MPB, on r²SCAN with the gap of HSE06 gives orthorhombic ZnTa₂O₆ a min. pitch of two adjacent waveguides operating at 532 nm of 771 nm.

MPB, on r²SCAN with the gap of HSE06 predicts that BaPbTi2O6 (space group P3m1) has a min. pitch of two adjacent waveguides operating at 532 nm of 621 nm.

MPB, on r²SCAN with the gap of HSE06 gives SnTa₂O₆ (space group Cm) a min. pitch of two adjacent waveguides operating at 532 nm of 697 nm.

MPB, on r²SCAN with the gap of HSE06 gives Pb₄Hf₃TiO₁₂ (space group Pc) a min. pitch of two adjacent waveguides operating at 532 nm of 683 nm.